1. C$_{10}$H$_{10}$Br$_4$MnN$_2$ in C2/c: r2SCAN+rVV10 first-neighbor distance r(N–H) 1.03 Å, first-neighbor distance r(H–C) 1.08 Å, nearest-neighbour C–C distance 1.38 Å, first-neighbor distance r(H–Br) 2.56 Å, first-neighbor distance r(Mn–Br) 2.64 Å